We ran rev-vdW-DF2 on the point defect Te_Ga× in Ge2SbGaTe5 (P3m1) (36-atom simulation cell, with respect to the elemental phases) and found that its formation enthalpy is 0.6 eV.
When the (11-20) surface of wurtzite MgTe (P63mc) (11.4 Å film) is calculated with r2SCAN (remark: doubtful: it includes the strain energy of another functional's geometry), the surface energy per unit area is 0.4 J/m2.